Simulation summary

r2SCAN gives SrCr<sub>2</sub>O<sub>7</sub> (space group P4<sub>2</sub>/nmc) a m<sub>h</sub>* (ab plane) of 36 mₑ and an effective mass of holes in the c direction of 27 mₑ.

r2SCAN gives SrMgB<sub>2</sub>O<sub>5</sub> (space group P2<sub>1</sub>/c) an effective mass of holes in the b direction of 2.4 mₑ and an effective mass of holes in the c direction of 9.4 mₑ.

r2SCAN+U gives BaMn(SO<sub>4</sub>)<sub>2</sub> (space group P321) a m<sub>h</sub>* (ab plane) of 16 mₑ and an effective mass of holes in the c direction of 9.4 mₑ.

r2SCAN+U predicts that ZrVO<sub>4</sub> (space group P2/c) has an effective hole mass along a direction tilted 11° from the normal to the b–c plane of 2.3 mₑ, an effective mass of holes in the b direction of 6.7 mₑ and a hole effective mass at 11° from the c axis of 10 mₑ.

r2SCAN+rVV10 gives ZrTe<sub>6</sub>Cl<sub>6</sub> (space group Pbcm) an effective mass of holes in the c direction of 0.91 mₑ, an a-axis hole effective mass of 4.9 mₑ and an effective mass of holes in the b direction of 20 mₑ.

r2SCAN+rVV10 gives C<sub>6</sub>H<sub>10</sub>N<sub>8</sub>O<sub>8</sub>Zn<sub>3</sub> (space group P2<sub>1</sub>/c) an effective mass of holes in the c direction of 0.88 mₑ.

r2SCAN+rVV10 predicts that Ba<sub>2</sub>CaSb<sub>2</sub> (space group P2<sub>1</sub>/c) has an effective mass of holes in a direction inclined at 23° to [101] of 1.5 mₑ, an effective mass of holes in the b direction of 4.0 mₑ and an effective mass of holes in a direction inclined at 12° to [10−1] of 4.5 mₑ.

r2SCAN gives K2NaPdF6 (space group I4/mmm) a m<sub>h</sub>* (ab plane) of 33 mₑ and an effective mass of holes in the c direction of 6.0 mₑ.

r2SCAN+rVV10 gives C<sub>2</sub>H<sub>3</sub>KN<sub>10</sub>O<sub>3</sub> (space group P2<sub>1</sub>/c) an effective mass of holes in a direction inclined at 13° to [10−1] of 4.0 mₑ, an effective mass of holes in the [101] direction of 9.3 mₑ and an effective mass of holes in the b direction of 39 mₑ.

r2SCAN+U predicts that NiNb2O6 (space group P1) has an effective mass of holes in the [1−10] direction of 0.70 mₑ and an effective mass of holes in a direction inclined at 3° to [11−1] of 11 mₑ.

r2SCAN predicts that Na3Tl(NO3)4 (space group R32) has a m<sub>h</sub>* (ab plane) of 11 mₑ.

r2SCAN+rVV10 gives Na<sub>3</sub>Pu<sub>2</sub>SbSe<sub>6</sub> (space group C2/m) an effective mass of holes in a direction inclined at 15° to [10−1] of 2.6 mₑ, an effective mass of holes in the b direction of 3.6 mₑ and an effective mass of holes in a direction inclined at 16° to [101] of 7.7 mₑ.